Simulation summary

Q: What does DFT (PBEsol) give for the hexagonal HfTi2(11-20) surface [P-6m2, No. 187] (4.7 Å slab)?
A: The DOS near EF (about ±0.2 eV) is 1.936 states/eV per atom.

Task: estimate the r²SCAN+rVV10 result for a neutral Cd vacancy in chalcopyrite cadmium germanium arsenide (supercell size: 32 atoms).
Answer: theoretical largest eigenvalue gap in the neighborhood of the Fermi level 0.328 eV and theoretical highest occupied to lowest unoccupied eigenvalue gap 0.000 eV
As measured, undoped CdGeAs2 (I-42d) has a band gap of 0.53 eV.

Task: estimate the DFT (PBEsol) result for a (001)-cut slab of hafnium oxide (≈8 Å thick, Hf → Si substitution at the outermost Hf sites).
Answer: average nearest-neighbor distance ⟨dNN⟩ 1.824 Å, vertical distance between the top and bottom atoms 6.081 Å and distance from a substituent to the closest unsubstituted atom of the slab 1.662 Å

Task: estimate the DFT-LDA result for the monoclinic GaB2N2As(010) surface [Cm, No. 8] (7.5 Å slab).
Answer: theoretical direct band gap 1.312 eV